DFT results

| Compound | Symmetry | Functional | Shear modulus [GPa] | Young's modulus [GPa] | experiment |
|---|---|---|---|---|---|
| zirconium niobium carbide (Zr3NbC4) | R-3m, no. 166 | r2SCAN | 187 | 449 | - |
| Ni7CaGe12O32 | Cm, no. 8 | r²SCAN+U | 67 | 177 | - |
| Zn3Te2Se | Cc, no. 9 | r²SCAN+rVV10 | 27 | 69 | - |
| TcCu8Ag16P7Se32 | P1, no. 1 | r2SCAN | 14 | 39 | - |
| Ga8BiSb7 | F-43m | r²SCAN+rVV10 | 34 | 83 | - |
| intermetallic CaPd2Ag | I4/mmm, no. 139 | r2SCAN | 34 | 91 | - |
| GaInAsP | R3m, no. 160 | r²SCAN+rVV10 | 38 | 97 | - |
| CrTb2SbO7 | Imma, no. 74 | r²SCAN+U | 112 | 282 | - |
| h-BN | P63/mmc | r²SCAN+rVV10 | 100 | 245 | Young's modulus 85.91 GPa (hexagonal, ceramic, 296 K, hot-pressed, anisotropic, parallel direction); BN (cubic, F-43m): shear modulus 405 GPa (polycrystal, 298 K) |
| lanthanum indium sulfide (LaInS3) | Pnma, no. 62 | r2SCAN | 39 | 100 | - |
| MnBaTeO6 | P312, no. 149 | r²SCAN+U+rVV10 | 47 | 124 | - |
| intermetallic BaCu9Ga4 | I4/mcm, no. 140 | r2SCAN | 37 | 100 | - |
| intermetallic NdCu9Sn4 | I4/mcm, no. 140 | r2SCAN | 52 | 136 | - |
| lead titanium oxide (Pb3TiO5) | P21/m, no. 11 | r2SCAN | 28 | 70 | - |
| NiLuBC | P4/nmm, no. 129 | r2SCAN | 106 | 265 | - |
| CsTeSe3 | P21/c, no. 14 | r²SCAN+rVV10 | 9 | 23 | - |
| zirconium vanadium silicide (ZrVSi) | P4/nmm, no. 129 | PBEsol | 57 | 152 | - |
| palladium thallium arsenide (PdTlAs) | P4/nmm, no. 129 | r2SCAN | 10 | 27 | - |
| tetragonal CeC2 | I4/mmm | r2SCAN | 41 | 105 | - |
| copper zinc gallium selenide (CuZnGaSe3) | I-42d, no. 122 | r2SCAN | 31 | 82 | - |
| yttrium aluminum selenide (YAlSe3) | Pm, no. 6 | r²SCAN+rVV10 | 19 | 47 | - |
| intermetallic Sc5Mo2 | I4/mmm, no. 139 | r2SCAN | 45 | 114 | - |
| CaGa2S4 | Cccm | r²SCAN+rVV10 | 29 | 71 | - |
| Na12Co4C4O28P3Se | P1, no. 1 | r²SCAN+U | 23 | 61 | - |
| Al2Ag2Se3S | C2, no. 5 | r²SCAN+rVV10 | 18 | 49 | - |
| HgCd2Se3 | Cc | r²SCAN+rVV10 | 14 | 38 | - |
| wurtzite AlN | P63mc, no. 186 | r2SCAN | 133 | 329 | shear modulus 127 GPa (typical polycrystalline ceramic, density 3.23 g/cm3), Young's modulus 308 GPa (298 K) |
| ZrGeTe | P4/nmm | r²SCAN+rVV10 | 42 | 99 | - |
| intermetallic FeCoGa | P-3m1, no. 164 | r2SCAN | 48 | 131 | - |
| LiCoMnO4 | Imma | r2SCAN | 81 | 208 | - |
| Hg24Zn7ReSe32 | I-42m | r²SCAN+rVV10 | 15 | 41 | - |
| intermetallic ZrAgZn | P63/mmc, no. 194 | r2SCAN | 43 | 113 | - |